Simulation summary

DFT (r2SCAN) gives F segregant at the Ta-terminated Ir(111)/WC-type TaN(0001) coincidence interface (optimal segregation site, A = 1.02 nm² per solute, coincidence lattice of 16:13 surface meshes, azimuthal rotation 13.9°, TaN strained by 2.7% and 2.7%) (remark: an idealized interface, with no sites tried inside the TaN) a closest F-Ta separation at the solute atom of 2.05 Å, a closest F-N separation at the solute atom of 2.43 Å, a F solute charge from Bader analysis of -0.79 e, a Hirshfeld spin moment of the F solute of 0.00 Bohr magnetons and a V_Vor(F solute) of 11.4 Å^3.